Calculated properties

According to rev-vdW-DF2, H2O adsorbed on Ru/Si-terminated CsCl-type RuSi(110) precovered with 14.4 Si per nm² (surface cell area 0.97 nm²) has a longest O-H bond length within the adsorbate of 0.98 Å.